Computed values

Calculations on CH3OH adsorbed on Ru(0001) precovered with 1.3 dmbd per nm² (1.59 nm² cell, dmbd: 2,3-dimethylbutadiene) with optB88-vdW//rev-vdW-DF2 (remark: the same calculation in rev-vdW-DF2 missed its lab check on clean surfaces; the clean surface's cell may differ in width) yield a change in adsorption energy from the clean surface (positive if weaker) of 0.10 eV.